DFT results

We ran LDA on the (11-20) facet of rhombohedral In3Al2P4Sb in R3m, no. 160 (4.1 Å thick layer) and found that its conduction band minimum below the vacuum level is 3.87 eV.
When a chlorine atom occupying a sulfur lattice site (ClS) (site 3 of 3) in rhombohedral Zn6S5Te in R3, no. 146 (1 out of 20) is calculated with PET-OMat-S (machine-learned potential), the ΔE_sub is 0.27 eV.
We ran MACE-MPA-0 (machine-learned potential) on rhombohedral Ca3Ni7SiGe in R3m, no. 160 and found that its K_0 is 86 GPa.
When a neutral Zn-on-Al antisite in BaZn2Al in R-3m (32-atom cell) is calculated with r2SCAN+rVV10+SOC, the N(E) within ~0.4 eV of E_F is 0.595 states/eV per atom.
When cubic RbBaRhF6 in F-43m, no. 216 is calculated with GGA-PBEsol, the K_0 is 41 GPa.
When the (11-20) surface of Co2Pt2Ni3 in R3m (6.5 Å film) is calculated with GGA-PBEsol, the N(E) within ~0.2 eV of E_F is 1.238 states/eV per atom, the DOS spin polarization near E_F is -62.78 % and the largest on-site spin moment is 2.007 Bohr magnetons.
When Re substituting for Si in NiSi2 in Fm-3m (1 in 32) is calculated with r²SCAN (remark: doubtful), the ΔE_sub is 1.01 eV.
When the (110) surface of Ag2CuIn4 in C2/m (12.2 Å film) is calculated with HSE12s (remark: doubtful: it includes the strain energy of another functional's geometry), the γ_surf is 0.75 J/m2.